Calculated properties

ScInSb2S6 (R3m), +3% biaxial strain in the (0001) plane, other dimensions held by HSE → theoretical min. direct gap 1.235 eV
MgNiCuZn (F-43m), external pressure of 5 GPa by WC → electronic density of states near the Fermi level (within about 0.2 eV) 0.399 states/eV per atom, Fermi velocity averaged over the Fermi surface 8.095 10⁵ m/s